crystal  space group  system  functional  remark  result
gas-phase reaction N2H4 → 2 NH2  -  -  RPBE//PBE0-D3(BJ)  not checked against measurements  Δ<sub>r</sub>H(298 K) 250.0 kJ mol⁻¹
Ti<sub>2</sub>N (dititanium nitride)  P4<sub>2</sub>/mnm  Ag impurity, rich limits set by the pure elements or spontaneous vacancies, ignoring other compounds  PBEsol on r2SCAN geometries  the same calculation in r2SCAN missed its lab check; this route is in doubt  Ti-rich equilibrium activation enthalpy of diffusion via V_Ti, with its most stable site as the zero of energy 5.83 eV; activation energy for Ti-vacancy-mediated diffusion at equilibrium under N-rich conditions, referenced to the most stable site 3.62 eV
elementary step cyclo[CH(SiI<sub>3</sub>)CHCHCHCH]_ads → cyclo[CH(SiI<sub>2</sub>)CHCHCHCH]_ads + I_ads at the Si-terminated NiSi<sub>2</sub>(111) surface  -  -  harmonic transition-state theory on r2SCAN+rVV10//rev-vdW-DF2  the same calculation in rev-vdW-DF2 missed its lab check on barriers  log₁₀ of the forward rate constant k<sub>f</sub> (s⁻¹) at 200 °C 3.3; log₁₀ of the forward rate constant k<sub>f</sub> (s⁻¹) at 300 °C 5.0; log₁₀ of the forward rate constant k<sub>f</sub> (s⁻¹) at 400 °C 6.2; log10 of the backward rate constant in site⁻¹ s⁻¹ at 300 °C and unit coverages -4.8; log10 of the reactive sticking coefficient at 300 °C -0.1
the reaction Al(CH3)2ClF* → Al(CH3)2F* + Cl* on Al-terminated RuAl(100)  -  -  harmonic transition-state theory on RPBE//rev-vdW-DF2  -  log₁₀ of the forward rate constant k<sub>f</sub> (s⁻¹) at 200 °C 7.2; log₁₀ of the forward rate constant k<sub>f</sub> (s⁻¹) at 300 °C 7.9; log₁₀ of the forward rate constant k<sub>f</sub> (s⁻¹) at 400 °C 8.4; log10 of the backward rate constant in site⁻¹ s⁻¹ at 300 °C and unit coverages 9.8
amorphous In-Ga-Zn oxide (In:Ga:Zn = 3:2:1)  -  H atom (neighbours Ga at 1.84 Å (which has 4 O), In at 2.01 Å (5 O); nearest O at 2.39 and 2.40 Å) at interstitial H (charge 0; as H on metal; nearest metals Ga at 1.8 Å, In at 2.0 Å, Zn at 2.4 Å, In at 2.5 Å and Ga at 2.8 Å)  HSE06 on r2SCAN geometries  a learned potential made the glass; the structure isn't a minimum in HSE06; this form is never the stable one in HSE06  ¹H a<sub>iso</sub> 430 MHz; A<sub>min</sub>(¹H) (hyperfine principal value of smallest magnitude) 429 MHz; intermediate-magnitude principal value of the ¹H hyperfine tensor 429 MHz; largest-magnitude principal value of the ¹H hyperfine tensor 433 MHz
interstitial H in amorphous In-Zn oxide (In:Zn = 1:5)  -  mean over samples  HSE06 (relaxed in HSE06) + transition-state theory with r2SCAN prefactors  a learned potential made the glass; the activation energy is too high, to judge by measurements  log10 of the defect diffusivity in cm²/s, charge +1, 100 °C -16.7; log10 of the defect diffusivity in cm²/s, charge +1, 200 °C -13.5; log10 of the defect diffusivity in cm²/s, charge +1, 300 °C -11.4; log10 of the defect diffusivity in cm²/s, charge +1, 400 °C -9.9
amorphous phase of InGaZnO<sub>4</sub> (270 K/ps quench)  -  In atom (bonded to 5 O at 2.08 to 2.29 Å), defect-free, quenched sample 8  r2SCAN with semicore states  such values missed their lab check, which had only other elements; a learned potential made the glass  C_Q (e²qQ/h) of ¹¹⁵In 88 MHz
fluorinated α-Al2O3(1-102), with 8.2 terminal F and 8.2 bridging F per nm²  -  surface O atom (bonded to 4 Al; 3.5 Å below the surface's top heavy atom; one of 10 alike)  PBEsol ΔSCF on r2SCAN+rVV10 geometries  its lab check passed, but had no case like this; the surface is metastable, as it has a lower form  O 1s core-electron binding energy (CEBE) relative to vacuum after calibration to a single measured line 540.85 eV; O 1s CLS relative to the substrate component -0.13 eV